Relaxed structures from a DFT study of these cases:
- N on O's site with added F near the interface of amorphous SiO2 on amorphous InGaZnO4 (model 2)
- N on O's site near the interface of amorphous SiO2 on amorphous InGaZnO4 (model 2)

They can include metastable forms and reference structures, such as a clean host or a free molecule. Learned potentials proposed many of the starting structures, and made any amorphous part.

A periodic cell (FGa20In20NO149Si35Zn20, charge -2), relaxed in r2SCAN:
246
Lattice="11 0 0 0 11 0 0 0 26.7144" pbc="T T T"
In 8.385 5.761 0.083
In 0.008 9.039 0.088
Zn 9.029 1.152 0.248
O 6.988 1.421 0.168
O 3.527 9.053 0.161
O 7.249 3.929 0.519
Zn 10.721 3.515 0.64
O 6.698 6.903 0.725
O 6.841 9.491 0.91
O 9.762 10.549 1.003
Zn 5.959 0.189 1.149
Ga 2.558 10.522 1.134
Zn 2.669 7.562 1.261
O 9.745 7.822 1.304
O 3.971 6.236 1.673
O 4.237 0.034 1.833
O 9.521 2.401 1.771
Zn 2.35 2.546 1.769
O 1.44 9.178 1.817
O 1.012 4.058 2.034
O 9.071 5.325 2.068
O 1.631 0.846 2.168
In 8.514 9.24 2.3
Zn 10.707 6.553 2.358
Zn 10.565 0.744 2.475
In 7.896 3.435 2.602
In 5.728 6.663 2.589
O 3.595 3.351 2.906
O 1.505 6.832 2.913
In 2.857 5.246 3.201
O 6.592 1.991 3.349
O 7.482 7.645 3.436
Ga 4.564 10.255 3.52
O 8.935 10.861 3.541
O 6.753 5.073 3.627
Ga 1.615 8.581 3.652
O 3.523 8.752 3.68
O 6.382 10.219 3.72
In 0.076 3.63 3.849
Ga 8.499 5.976 3.841
Zn 4.81 2.408 4.036
O 0.163 1.646 4.243
Zn 1.913 0.83 4.319
O 9.139 4.072 4.382
O 4.446 6.278 4.389
O 10.095 6.737 4.369
O 3.865 0.639 4.515
Ga 7.354 0.698 4.484
O 0.909 10.02 4.614
O 1.574 4.65 5.056
Zn 6.907 8.696 5.104
Zn 10.054 0.096 5.179
Ga 5.718 5.166 5.333
Ga 3.72 7.738 5.436
O 1.793 7.782 5.52
O 4.53 3.678 5.576
O 8.649 1.409 5.673
O 5.031 9.053 5.899
O 8.364 9.582 6.029
In 0.204 6.369 6.148
O 6.648 6.78 6.071
O 6.199 0.984 6.224
Ga 2.751 3.627 6.162
O 2.362 1.807 6.276
O 7.019 4.255 6.378
In 4.319 0.102 6.55
In 9.07 3.324 6.474
Ga 1.085 9.496 6.469
O 10.993 10.997 6.923
O 9.489 5.386 6.971
O 4.021 6.673 6.978
O 2.704 9.876 7.238
Zn 7.904 0.484 7.342
Zn 6.179 2.727 7.281
Ga 7.721 5.859 7.298
Ga 0.892 1.502 7.433
O 10.977 3.102 7.379
O 10.852 8.34 7.407
Zn 5.588 7.788 7.462
Ga 9.027 8.871 7.564
O 2.74 4.142 7.929
O 8.06 2.357 8.149
O 1.098 6.149 8.113
Ga 2.999 6.051 8.346
O 8.187 7.447 8.354
O 4.408 0.638 8.601
O 8.379 10.18 8.736
Zn 0.666 4.314 8.803
Zn 3.33 2.512 8.951
O 5.359 3.084 8.96
O 7.136 5.316 8.994
O 5.431 8.842 8.964
O 1.651 1.418 9.101
Ga 0.643 7.809 9.216
In 3.515 9.736 9.183
O 2.578 7.753 9.501
O 4.197 5.797 9.752
Ga 8.694 6.13 9.84
Ga 8.564 2.745 9.882
Ga 5.654 4.649 9.894
O 0.527 9.576 9.989
Zn 9.842 10.56 9.997
O 9.905 1.492 10.163
O 10.312 7.067 10.215
In 6.98 8.9 10.33
O 9.252 4.402 10.359
In 5.272 1.333 10.482
Ga 0.631 2.028 10.542
N 0.997 3.872 10.695
O 3.757 2.688 10.903
O 7.275 2.127 11.083
Ga 3.723 7.065 11.113
O 3.478 10.609 11.062
O 7.892 7.125 11.198
O 6.095 10.587 11.339
O 8.741 9.722 11.473
Ga 2.631 3.917 11.637
O 5.972 4.773 11.683
O 5.33 7.893 11.726
In 1.551 10.107 11.745
Zn 10.612 4.685 11.859
O 0.864 1.07 12.098
O 3.058 5.679 12.226
O 2.705 8.249 12.237
In 9.666 7.931 12.259
In 7.714 0.424 12.355
In 4.407 9.613 12.725
Zn 6.706 3.4 12.841
In 6.703 6.402 12.792
O 10.798 6.304 12.867
Zn 1.542 6.933 13.15
O 0.266 9.086 13.269
O 6.218 1.63 13.435
O 2.478 3.475 13.426
O 10.29 3.448 13.613
O 8.055 4.778 13.554
O 9.017 0.672 13.845
O 2.431 10.433 13.803
In 0.913 2.127 13.868
O 8.133 7.651 13.862
In 3.658 5.029 14.207
F 5.45 4.041 14.316
O 5.197 6.655 14.276
O 5.465 10.36 14.297
Si 1.116 9.816 14.478
Si 9.132 4.093 14.561
Si 5.581 0.904 14.75
O 0.18 0.029 15.045
O 2.318 6.491 15.045
O 4.163 1.558 15.221
Si 9.544 10.978 15.166
O 8.229 3.021 15.4
Si 8.154 8.134 15.403
O 8.979 9.505 15.437
O 1.595 2.347 15.744
Si 5.272 7.382 15.719
O 1.371 8.83 15.732
O 9.831 4.957 15.784
O 3.997 8.368 15.861
O 6.59 1.077 16.035
O 6.623 8.206 15.951
Si 3.126 2.384 16.122
Si 2.509 7.739 16.067
O 3.69 3.982 16.234
O 9.199 0.831 16.492
Si 7.947 1.847 16.458
O 8.881 7.213 16.504
O 5.062 6.183 16.822
Si 9.367 5.804 17.078
Si 4.591 4.747 17.375
O 3.16 1.873 17.659
O 2.417 7.425 17.653
O 5.857 3.883 17.816
O 8.184 5.071 17.912
O 7.915 2.416 17.979
O 10.514 6.122 18.19
O 0.731 0.752 18.428
Si 7.331 3.826 18.473
O 3.659 4.874 18.674
Si 2.018 1.736 18.771
Si 2.506 7.884 19.193
O 1.409 3.159 19.254
O 9.861 9.741 19.287
O 2.912 9.432 19.425
Si 10.84 0.03 19.579
Si 10.816 6.504 19.734
O 1.078 7.501 19.835
O 2.877 1.054 19.976
O 3.602 7.061 20.04
O 7.284 3.859 20.092
Si 3.787 5.471 20.166
O 9.898 1.109 20.366
O 0.105 5.101 20.523
O 9.647 7.386 20.465
Si 2.535 10.577 20.518
Si 9.278 8.958 20.628
Si 1.261 3.962 20.651
O 0.938 10.508 20.668
O 5.229 5.288 20.81
O 2.643 4.728 21.033
O 7.686 9.037 20.992
Si 6.474 4.447 21.364
Si 9.391 0.569 21.815
O 0.997 2.829 21.782
O 7.769 0.526 21.931
O 9.808 9.953 21.861
O 3.202 10.426 21.956
O 7.384 5.438 22.23
O 5.866 3.242 22.255
Si 7.242 9.998 22.254
O 5.654 9.858 22.353
O 10.048 1.5 22.956
Si 4.385 10.593 23.019
Si 0.476 2.247 23.187
O 4.841 1.101 23.357
O 9.652 4.987 23.398
O 8.817 7.392 23.366
Si 8.279 5.858 23.507
Si 5.301 2.619 23.614
O 7.851 9.716 23.738
O 1.392 1.201 24.038
O 3.958 3.366 24.191
O 0.496 3.476 24.22
O 0.967 6.001 24.29
Si 8.884 8.644 24.397
O 3.865 9.911 24.377
Si 10.802 4.89 24.506
O 6.459 2.773 24.751
O 3.246 7.344 24.825
O 7.563 5.601 24.902
O 10.322 9.146 24.851
Si 2.077 6.376 25.411
Si 4.01 8.669 25.393
O 5.6 8.366 25.459
Si 1.216 1.264 25.67
Si 3.471 3.516 25.728
O 8.17 8.147 25.793
O 2.769 4.956 25.925
O 10.241 4.901 26.045
O 10.794 1.835 26.191
O 2.387 2.361 26.251
O 1.55 10.809 26.279
Si 6.376 2.875 26.377
O 1.315 7.152 26.6
Si 6.753 8.264 26.561
O 4.773 3.162 26.666

A periodic cell (FGa20In20NO149Si35Zn20, charge -2), relaxed in r2SCAN:
246
Lattice="11 0 0 0 11 0 0 0 26.7144" pbc="T T T"
In 0.049 9.063 0.045
O 3.529 9.076 0.138
Zn 9.059 1.202 0.249
O 7.052 1.537 0.19
In 8.457 5.939 0.172
O 7.276 4.058 0.525
Zn 10.733 3.588 0.63
O 6.682 7.049 0.679
O 6.843 9.657 0.903
O 9.813 10.575 0.966
Ga 2.602 10.549 1.11
Zn 2.657 7.583 1.245
O 9.757 7.802 1.221
Zn 6.122 0.431 1.455
O 3.938 6.255 1.676
O 4.278 0.06 1.817
O 9.571 2.457 1.805
Zn 2.346 2.555 1.763
O 1.495 9.194 1.821
O 1.03 4.071 2.047
O 1.657 0.847 2.17
O 9.068 5.381 2.155
In 8.529 9.262 2.207
Zn 10.598 0.749 2.455
Zn 10.63 6.604 2.472
In 5.731 6.659 2.519
In 7.913 3.498 2.566
O 3.604 3.356 2.889
O 1.472 6.843 2.937
O 6.602 1.907 3.198
In 2.834 5.246 3.189
O 7.476 7.695 3.291
O 6.678 4.991 3.495
Ga 4.569 10.247 3.468
O 8.948 10.871 3.48
Ga 1.678 8.57 3.661
O 3.583 8.73 3.736
O 6.382 10.236 3.707
In 0.016 3.619 3.812
Zn 4.817 2.363 3.97
Ga 8.373 6.059 4.05
O 0.175 1.638 4.237
Zn 1.929 0.824 4.307
O 4.473 6.246 4.397
O 10.054 6.797 4.441
O 3.885 0.602 4.515
Ga 7.389 0.691 4.451
O 9.115 4.119 4.45
O 0.939 9.986 4.615
O 1.565 4.637 5.039
Zn 6.983 8.673 5.014
Zn 10.062 0.07 5.146
Ga 5.767 5.079 5.221
O 4.559 3.614 5.524
Ga 3.824 7.702 5.474
O 8.675 1.437 5.624
O 7.117 6.587 5.568
O 1.882 7.753 5.57
O 8.409 9.666 5.932
O 5.179 8.987 5.955
Ga 2.777 3.611 6.105
In 0.232 6.347 6.128
O 6.232 0.969 6.186
O 2.377 1.801 6.229
O 6.989 4.238 6.41
In 4.377 0.047 6.527
In 9.091 3.333 6.494
Ga 1.104 9.455 6.46
O 0.015 10.963 6.9
O 4.293 6.678 7.02
O 9.538 5.394 7.119
Ga 7.744 5.874 7.219
O 2.738 9.845 7.226
Zn 7.952 0.464 7.29
Zn 6.183 2.68 7.262
O 0.019 3.088 7.348
Ga 0.915 1.476 7.374
O 10.804 8.296 7.386
Ga 8.979 8.862 7.466
Zn 5.736 7.941 7.585
O 2.833 4.152 7.879
O 7.71 7.625 8.011
O 8.077 2.313 8.12
O 1.221 6.157 8.051
Ga 3.141 6.082 8.325
O 4.458 0.635 8.561
Zn 0.8 4.307 8.708
O 8.404 10.135 8.706
Zn 3.413 2.494 8.873
O 1.739 1.369 9.015
O 5.447 3.058 8.974
O 7.267 5.28 8.959
Ga 0.667 7.73 9.177
O 5.325 8.875 9.152
In 3.431 9.795 9.215
O 2.605 7.724 9.515
O 4.307 5.829 9.753
Ga 8.598 2.566 9.855
Ga 5.722 4.647 9.855
O 9.998 1.392 9.958
Ga 8.744 5.853 9.953
O 0.551 9.462 10.011
Zn 9.878 10.467 9.97
O 10.253 6.957 10.065
In 7.01 8.823 10.33
Ga 0.688 1.975 10.423
In 5.245 1.258 10.501
N 1.006 3.827 10.601
O 9.15 4.174 10.601
O 3.774 2.68 10.838
O 7.345 1.925 11.084
O 7.928 7.029 11.129
O 3.5 10.752 11.069
Ga 3.708 7.097 11.16
O 6.11 10.51 11.391
Ga 2.653 3.925 11.525
O 8.751 9.648 11.454
O 6.098 4.666 11.645
O 5.416 7.77 11.846
In 1.585 10.076 11.781
Zn 10.668 4.451 11.91
O 0.772 1.03 11.98
O 3.13 5.628 12.13
In 9.741 7.845 12.186
O 2.865 8.413 12.251
In 7.699 0.271 12.457
Zn 6.977 3.277 12.602
In 4.533 9.595 12.66
O 10.743 6.125 12.8
In 6.742 6.307 12.766
O 0.178 9.129 13.197
O 2.446 3.431 13.319
O 6.185 1.755 13.45
O 10.357 3.282 13.746
O 8.036 4.538 13.682
In 1.083 1.878 13.838
O 8.247 7.437 13.754
O 2.067 10.779 13.895
O 8.833 0.59 14.049
In 3.316 5.103 14.13
O 5.252 5.95 14.334
O 5.418 10.453 14.267
Si 0.918 9.808 14.487
Zn 0.191 6.179 14.596
Si 5.535 0.986 14.723
Si 9.159 3.893 14.659
O 4.093 1.62 15.14
F 10.114 7.638 15.34
Si 8.223 7.872 15.338
O 3.949 7.99 15.332
O 10.921 10.784 15.304
O 1.996 6.236 15.36
O 6.539 8.011 15.436
Si 9.305 10.808 15.363
Si 5.284 7.082 15.524
O 1.471 8.793 15.6
O 8.555 9.426 15.588
O 1.61 2.513 15.702
O 8.359 2.968 15.718
O 9.904 4.986 15.752
Si 2.507 7.666 15.992
O 6.46 1.165 16.06
Si 3.139 2.471 16.101
O 3.87 4.01 16.155
Si 7.845 1.748 16.643
O 8.262 6.821 16.624
O 9.003 0.647 16.71
O 5.066 6.254 16.903
Si 9.306 5.722 17.133
Si 4.667 4.78 17.389
O 3.174 1.976 17.636
O 2.66 7.647 17.591
O 5.992 4.028 17.852
O 8.545 4.687 18.095
O 10.483 6.34 18.075
O 7.694 2.207 18.189
O 0.754 0.84 18.384
Si 7.38 3.716 18.621
Si 2.025 1.83 18.747
O 3.689 4.862 18.658
O 1.401 3.243 19.228
Si 2.609 7.997 19.156
O 9.871 9.84 19.246
Si 10.864 0.115 19.538
O 3.027 9.526 19.466
Si 10.849 6.642 19.637
O 1.134 7.613 19.677
O 2.89 1.162 19.949
O 3.641 7.099 19.999
Si 3.807 5.51 20.142
O 7.296 3.855 20.22
O 9.947 1.208 20.333
O 0.13 5.227 20.403
O 9.707 7.501 20.427
Si 2.574 10.685 20.51
Si 1.25 4.062 20.617
Si 9.297 9.062 20.593
O 0.975 10.569 20.604
O 5.241 5.325 20.801
O 2.641 4.805 21.006
O 7.707 9.123 20.965
Si 6.452 4.492 21.442
Si 9.405 0.665 21.771
O 0.961 2.962 21.772
O 9.837 10.056 21.816
O 7.78 0.62 21.855
O 3.221 10.596 21.956
Si 7.256 10.098 22.218
O 5.806 3.285 22.289
O 7.328 5.489 22.331
O 5.666 9.944 22.334
O 10.048 1.583 22.928
Si 4.401 10.662 23.034
Si 0.467 2.34 23.179
O 9.658 5.115 23.41
O 8.763 7.504 23.353
O 4.893 1.134 23.465
Si 8.273 5.963 23.561
Si 5.306 2.671 23.673
O 7.895 9.86 23.695
O 1.393 1.292 24.026
O 3.954 3.408 24.227
O 0.459 3.545 24.232
O 1.006 6.047 24.268
O 3.811 9.925 24.328
Si 8.888 8.762 24.377
Si 10.805 4.977 24.517
O 6.488 2.888 24.77
O 3.308 7.355 24.816
O 10.357 9.2 24.806
O 7.628 5.737 24.989
Si 2.111 6.417 25.393
O 5.624 8.507 25.415
Si 4.022 8.717 25.37
Si 1.232 1.321 25.665
Si 3.491 3.568 25.768
O 8.175 8.344 25.791
O 2.772 5.001 25.95
O 10.272 4.994 26.063
O 10.815 1.89 26.203
O 2.406 2.405 26.27
O 1.573 10.861 26.262
Si 6.422 2.981 26.398
Si 6.75 8.435 26.548
O 1.338 7.219 26.557
O 4.805 3.232 26.691

A periodic cell (FGa20In20NO149Si35Zn20, charge -2), relaxed in r2SCAN:
246
Lattice="11 0 0 0 11 0 0 0 26.7144" pbc="T T T"
In 8.396 5.79 0.105
In 10.993 9.04 0.077
O 6.987 1.446 0.176
O 3.51 9.047 0.16
Zn 9.023 1.158 0.255
O 7.241 3.957 0.542
Zn 10.717 3.52 0.639
O 6.705 6.926 0.737
O 6.824 9.511 0.908
O 9.752 10.548 1.003
Ga 2.546 10.517 1.13
Zn 5.957 0.218 1.16
Zn 2.652 7.557 1.256
O 9.724 7.812 1.285
O 3.963 6.239 1.669
O 4.227 0.036 1.824
O 9.52 2.406 1.779
Zn 2.348 2.538 1.768
O 1.425 9.175 1.816
O 1.015 4.054 2.028
O 9.079 5.327 2.085
O 1.624 0.842 2.167
In 8.497 9.239 2.293
Zn 10.694 6.57 2.37
Zn 10.563 0.739 2.472
In 7.891 3.437 2.61
In 5.719 6.665 2.589
O 3.592 3.349 2.901
O 1.496 6.832 2.91
In 2.847 5.242 3.192
O 6.584 1.981 3.336
O 7.477 7.645 3.439
Ga 4.553 10.254 3.504
O 8.926 10.855 3.54
O 6.746 5.074 3.622
Ga 1.609 8.58 3.653
O 3.515 8.752 3.687
O 6.37 10.212 3.718
In 0.064 3.629 3.833
Ga 8.494 5.977 3.853
Zn 4.803 2.402 4.032
O 0.157 1.647 4.237
Zn 1.906 0.833 4.329
O 9.136 4.077 4.391
O 4.431 6.273 4.387
O 10.086 6.749 4.381
O 3.857 0.633 4.513
Ga 7.348 0.693 4.481
O 0.9 10.02 4.614
O 1.56 4.651 5.047
Zn 6.902 8.693 5.106
Zn 10.051 0.104 5.172
Ga 5.709 5.161 5.324
Ga 3.71 7.728 5.443
O 1.783 7.778 5.521
O 4.523 3.673 5.569
O 8.649 1.421 5.662
O 5.03 9.037 5.91
O 8.348 9.596 6.04
O 6.631 6.771 6.057
O 6.203 0.966 6.199
Ga 2.738 3.634 6.152
In 0.198 6.361 6.158
O 2.341 1.816 6.273
O 7.025 4.251 6.358
In 4.327 0.064 6.531
In 9.081 3.328 6.487
Ga 1.07 9.495 6.468
O 10.979 -0.001 6.92
O 9.474 5.395 6.977
O 4.011 6.668 6.986
Zn 6.2 2.709 7.225
O 2.69 9.869 7.234
Zn 7.92 0.474 7.328
Ga 7.703 5.855 7.29
Ga 0.874 1.503 7.44
O 10.979 3.115 7.412
O 10.839 8.342 7.413
Zn 5.587 7.774 7.474
Ga 9.012 8.863 7.569
O 2.742 4.146 7.921
O 1.081 6.134 8.123
O 8.075 2.336 8.152
O 8.116 7.461 8.331
Ga 2.985 6.064 8.36
O 4.415 0.616 8.562
O 8.36 10.171 8.748
Zn 3.341 2.476 8.851
O 5.407 3.077 8.899
Zn 0.697 4.303 8.855
O 7.119 5.304 8.989
O 5.381 8.802 8.996
O 1.66 1.398 9.093
Ga 0.62 7.812 9.224
In 3.479 9.732 9.188
O 2.543 7.749 9.498
O 4.175 5.797 9.777
Ga 8.657 6.112 9.841
Ga 8.598 2.719 9.885
Ga 5.624 4.633 9.873
O 0.477 9.566 10.046
Zn 9.809 10.579 10.022
O 9.957 1.495 10.12
O 10.24 7.092 10.156
In 6.975 8.909 10.293
In 5.316 1.341 10.39
O 9.241 4.391 10.379
Ga 0.675 2.016 10.558
O 3.804 2.685 10.746
N 1.047 3.857 10.764
O 7.309 2.088 11.107
O 3.432 10.605 11.053
Ga 3.669 7.052 11.163
O 7.826 7.124 11.172
O 6.05 10.593 11.284
O 8.691 9.743 11.487
Ga 2.763 3.881 11.614
O 5.942 4.746 11.681
O 5.277 7.873 11.834
In 1.516 10.139 11.783
Zn 10.628 4.695 11.878
O 0.888 1.131 12.154
O 3.01 5.655 12.233
In 9.619 7.981 12.212
O 2.65 8.245 12.236
In 7.564 0.342 12.48
Zn 6.852 3.378 12.661
In 4.348 9.634 12.735
In 6.648 6.408 12.79
O 10.699 6.365 12.789
Zn 1.408 7.017 13.228
O 3.048 3.165 13.317
O 0.314 9.065 13.365
O 6.21 1.817 13.546
O 10.082 3.343 13.519
O 7.897 4.747 13.668
In 1.02 2.466 13.782
O 8.134 7.638 13.819
O 2.49 10.444 13.799
O 8.9 0.603 13.913
F 1.196 4.647 14.134
O 5.659 10.426 14.127
In 3.311 5.017 14.257
O 5.199 6.282 14.394
Si 1.161 9.899 14.521
Si 9.056 4.03 14.576
Si 5.65 0.915 14.777
O 0.17 0.074 15.027
O 2.285 6.685 15.076
Si 9.555 10.942 15.19
O 4.21 1.407 15.322
Si 8.193 8.08 15.371
O 8.199 2.982 15.488
O 9.025 9.445 15.465
O 1.681 2.367 15.681
Si 5.305 7.238 15.715
O 9.826 4.888 15.759
O 4.124 8.351 15.765
O 6.645 8.094 15.864
O 1.508 9.044 15.853
O 6.625 1.002 16.09
Si 3.191 2.346 16.111
Si 2.595 7.889 16.094
O 3.883 3.93 16.151
O 9.224 0.771 16.543
Si 7.974 1.781 16.525
O 8.896 7.142 16.473
O 5.093 6.186 16.946
Si 9.401 5.745 17.059
Si 4.641 4.713 17.403
O 3.161 1.938 17.675
O 2.564 7.531 17.667
O 5.896 3.862 17.894
O 8.244 5.006 17.93
O 7.928 2.349 18.047
O 10.553 6.1 18.161
O 0.743 0.755 18.408
Si 7.384 3.782 18.523
O 3.625 4.822 18.642
Si 2.009 1.756 18.769
Si 2.566 7.904 19.225
O 1.368 3.162 19.254
O 9.861 9.752 19.264
O 2.992 9.435 19.52
Si 10.847 0.033 19.557
Si 10.842 6.515 19.701
O 1.104 7.518 19.785
O 2.871 1.079 19.974
O 7.362 3.84 20.143
Si 3.789 5.42 20.14
O 3.616 7.014 20.059
O 9.914 1.114 20.351
O 9.667 7.396 20.426
O 0.127 5.131 20.525
Si 2.544 10.609 20.546
Si 9.28 8.961 20.602
O 0.946 10.502 20.644
Si 1.251 3.962 20.654
O 5.248 5.216 20.737
O 2.658 4.685 21.027
O 7.686 9.031 20.97
Si 6.49 4.43 21.371
Si 9.389 0.568 21.791
O 0.974 2.836 21.786
O 9.808 9.954 21.838
O 7.765 0.526 21.889
O 3.181 10.518 22.002
Si 7.232 10.002 22.222
O 5.874 3.231 22.265
O 7.338 5.458 22.259
O 5.638 9.875 22.32
O 10.032 1.493 22.946
Si 4.395 10.612 23.037
Si 0.454 2.247 23.187
O 4.889 1.097 23.418
O 9.624 4.995 23.403
O 8.803 7.405 23.364
Si 8.258 5.876 23.522
Si 5.318 2.63 23.637
O 7.836 9.73 23.71
O 1.376 1.206 24.038
O 3.962 3.367 24.195
O 0.463 3.474 24.222
O 0.951 5.997 24.284
Si 8.868 8.666 24.385
O 3.873 9.906 24.379
Si 10.78 4.892 24.505
O 6.474 2.82 24.768
O 3.229 7.344 24.818
O 10.308 9.166 24.838
O 7.561 5.634 24.929
Si 2.061 6.374 25.404
Si 3.999 8.662 25.394
O 5.586 8.351 25.464
Si 1.208 1.267 25.67
Si 3.467 3.52 25.73
O 8.157 8.188 25.787
O 2.756 4.957 25.92
O 10.232 4.907 26.049
O 10.789 1.837 26.2
O 2.385 2.36 26.248
O 1.541 10.808 26.274
Si 6.376 2.904 26.393
O 1.299 7.153 26.593
Si 6.744 8.281 26.562
O 4.768 3.175 26.673

A periodic cell (FGa20In20NO149Si35Zn20, charge +3, net moment 1 μB), relaxed in r2SCAN:
246
Lattice="11 0 0 0 11 0 0 0 26.7144" pbc="T T T"
In 8.313 6.057 0.046
Zn 8.934 1.246 0.089
O 7 1.638 0.073
Zn 10.565 3.625 0.425
O 7.129 4.18 0.507
O 6.584 7.21 0.667
O 6.862 9.788 0.893
Ga 2.603 10.733 0.999
O 9.794 10.716 1.003
O 9.876 7.868 1.087
Zn 2.838 7.878 1.162
Zn 6.07 0.548 1.351
Zn 2.363 2.88 1.539
Zn 0.118 6.402 1.531
O 9.469 2.537 1.666
O 4.282 0.044 1.756
O 0.88 4.359 1.774
O 3.95 6.52 1.818
O 1.551 9.343 1.792
O 1.687 1.119 1.978
O 9.053 5.458 1.976
In 8.617 9.281 2.024
Zn 10.724 1.015 2.106
In 7.823 3.576 2.451
In 5.769 6.836 2.599
O 3.424 3.552 2.917
O 6.584 1.913 3.031
O 1.281 6.907 3.061
O 7.565 7.741 3.228
In 2.866 5.515 3.313
Ga 4.439 10.284 3.444
In 0.091 3.773 3.587
Ga 1.522 8.682 3.628
O 6.759 5.224 3.692
Ga 8.601 6.127 3.675
O 8.676 10.519 3.792
Zn 4.772 2.448 3.882
O 3.411 8.829 3.852
O 6.179 10.122 3.883
O 0.038 1.768 3.997
Zn 1.775 0.902 4.055
O 9.183 4.218 4.239
O 3.645 0.734 4.284
Ga 7.131 0.683 4.442
O 4.377 6.446 4.638
O 0.762 10.124 4.598
O 9.703 7.141 4.693
Zn 7.702 8.918 4.725
Zn 10.063 0.311 4.91
O 1.46 4.729 5.012
O 4.524 3.792 5.333
Ga 5.73 5.232 5.383
O 5.831 1.283 5.647
Ga 3.632 7.891 5.623
O 8.491 1.387 5.725
O 1.685 7.978 5.652
Ga 2.781 3.706 5.944
In 0.125 6.509 5.965
O 2.215 1.946 6.137
In 8.924 3.417 6.148
In 3.998 0.422 6.339
O 6.451 6.642 6.449
O 4.612 9.333 6.378
O 7.883 9.284 6.526
Ga 0.884 9.597 6.508
O 6.943 4.116 6.577
O 10.745 0.148 6.866
Zn 6.176 2.453 7.138
O 9.323 5.337 7.083
Zn 6.186 8.485 7.152
O 2.357 10.383 7.32
Ga 0.869 1.562 7.387
O 10.561 2.91 7.395
Zn 8.779 0.528 7.51
O 3.74 7.201 7.484
Ga 7.545 5.741 7.621
O 10.719 8.336 7.596
O 3.208 4.169 7.67
O 1.032 6.038 7.801
Ga 8.906 8.682 7.931
O 4.81 1.359 8.115
Ga 2.829 5.839 8.248
Zn 10.78 4.545 8.321
In 3.596 9.116 8.504
O 7.556 1.8 8.675
Zn 3.541 2.6 8.846
O 7.983 7.303 8.793
O 8.499 10.203 8.902
O 1.687 2.038 8.984
O 5.74 9.29 9.005
Ga 0.435 7.333 9.219
O 7.094 4.868 9.324
In 6.156 0.366 9.511
F 0.758 10.586 9.583
O 2.223 8.054 9.731
O 10.404 5.769 9.759
O 2.469 5.623 10.073
Ga 8.666 5.462 10.216
O 9.986 1.232 10.271
Ga 8.477 2.197 10.277
O 3.423 10.38 10.314
O 4.269 3.563 10.399
Zn 9.744 10.252 10.389
Ga 0.79 1.483 10.468
Ga 5.619 4.85 10.498
O 5.107 6.647 10.563
In 6.787 8.157 10.574
O 10.775 8.431 10.591
N 4.286 0.342 10.757
O 8.985 3.794 11.069
Ga 3.35 6.941 11.146
Ga 2.662 4.15 11.159
In 1.571 9.494 11.333
O 7.252 1.337 11.463
O 8.086 6.632 11.508
O 1.241 3.092 11.565
O 8.53 9.332 11.655
O 1.099 0.474 11.953
O 4.211 0.537 12.02
Zn 10.619 4.16 12.178
O 6.145 4.416 12.24
O 5.903 9.13 12.226
In 9.892 7.76 12.403
O 2.987 8.242 12.374
O 3.142 5.295 12.568
O 0.038 5.976 12.67
Zn 7.199 2.771 12.84
In 7.315 10.566 12.828
O 0.436 9.012 13.232
In 7.417 5.761 13.279
In 4.224 9.703 13.361
In 1.345 1.663 13.593
In 4.533 4.336 13.816
Zn 1.515 6.068 13.764
O 8.437 4.058 13.899
O 10.845 3.139 13.982
O 8.671 0.416 14.101
O 5.748 2.582 14.141
O 8.688 7.151 14.094
O 2.44 10.653 14.086
O 5.621 6.15 14.305
O 5.727 10.914 14.297
O 2.811 2.957 14.389
Si 1.121 9.783 14.483
O 0.118 0.003 14.996
Si 9.669 3.727 14.953
Si 5.637 1.287 15.152
O 2.432 6.27 15.338
O 4.167 8.218 15.301
Si 9.5 10.765 15.306
O 9.325 9.162 15.431
Si 5.482 7.244 15.524
Si 8.378 7.881 15.511
O 6.776 8.211 15.523
O 1.515 8.753 15.649
Si 3.317 2.7 15.927
O 10.168 5.003 15.859
O 4.223 1.374 15.952
O 9.086 2.686 16.001
Si 2.689 7.7 16
O 4.301 4.03 16.13
O 6.776 1.381 16.26
O 9.087 0.287 16.776
O 8.653 6.92 16.754
Si 8.23 1.644 16.875
O 2.108 2.585 16.942
O 5.343 6.356 16.858
Si 9.643 5.727 17.241
Si 4.987 4.87 17.394
O 2.915 7.761 17.577
O 6.307 4.11 17.876
O 0.415 1.093 18.222
O 8.823 4.711 18.163
O 10.771 6.398 18.171
Si 1.68 2.102 18.43
O 8.045 2.212 18.36
O 3.876 4.932 18.538
Si 7.664 3.743 18.708
Si 2.786 8.142 19.145
O 2.887 1.31 19.187
O 1.251 3.431 19.224
O 9.874 9.983 19.27
O 3.231 9.669 19.409
Si 10.81 0.297 19.505
Si 0.05 6.835 19.724
O 1.286 7.865 19.654
Si 3.946 5.567 20.046
O 3.743 7.157 19.976
Si 2.698 0.002 20.162
O 7.512 3.889 20.291
O 9.952 1.369 20.375
O 1.109 10.855 20.381
O 9.865 7.661 20.468
Si 1.339 4.21 20.638
O 5.415 5.381 20.61
O 0.338 5.483 20.578
Si 9.383 9.197 20.636
O 2.83 4.786 20.903
O 7.792 9.208 20.985
Si 6.545 4.567 21.391
O 3.395 0.219 21.597
Si 9.417 0.806 21.797
O 1.032 3.114 21.788
O 9.932 10.218 21.837
O 7.796 0.723 21.857
O 5.812 3.388 22.212
O 5.652 10.07 22.166
Si 7.247 10.204 22.168
O 7.335 5.626 22.282
Si 4.402 10.862 22.804
O 10.022 1.774 22.94
Si 0.459 2.496 23.15
O 9.636 5.205 23.393
O 8.811 7.606 23.371
O 4.982 1.205 23.497
Si 8.263 6.079 23.509
Si 5.316 2.772 23.59
O 7.822 9.944 23.674
O 1.37 1.404 23.962
O 3.7 9.963 23.964
O 3.921 3.468 24.119
O 0.467 3.676 24.257
O 0.978 6.204 24.305
Si 8.838 8.884 24.359
Si 10.789 5.114 24.484
O 6.463 3.083 24.707
O 3.274 7.466 24.8
O 10.28 9.401 24.814
O 7.536 5.842 24.905
Si 3.96 8.905 25.155
Si 2.134 6.488 25.393
O 5.562 8.758 25.366
Si 1.158 1.419 25.57
Si 3.456 3.624 25.644
O 8.113 8.434 25.777
O 2.812 5.079 25.905
O 10.226 5.175 26.039
O 10.714 1.926 26.117
O 2.32 2.515 26.19
O 1.476 10.968 26.208
Si 6.347 3.083 26.316
Si 6.672 8.589 26.503
O 4.723 3.24 26.623
O 3.412 9.309 26.623
O 1.397 7.196 26.682
In 0.093 9.226 26.675
